Simulation summary

[r2SCAN+rVV10] polar Pca2₁ Hf0.5Zr0.5O2 containing Sc on 12.5% of cation sites together with compensating O-site vacancies on 3.12% of O sites, clamped to the polar phase's (001) plane at -2% biaxial strain, in its own lowest orientation, one quasi-random Hf14Zr14Sc4O62 cell: average effective coordination number of Sc = 6.2, average length of bonds to Sc = 2.127 angstrom, average effective coordination number of Hf = 6.6, average length of bonds to Hf = 2.121 angstrom, average effective coordination number of Zr = 6.5, average length of bonds to Zr = 2.132 angstrom